Simulation summary

r²SCAN gives B20 RuGe [#198] a volumetric mass density of 10.09 g/cc, an energy above the convex hull of competing phases of 7 meV per atom and an energy of cohesion of 5.35 eV per atom.
HSE predicts that TlSr2FeO5 [P4/mmm] has a theoretical VBM–CBM gap of 0.1 eV.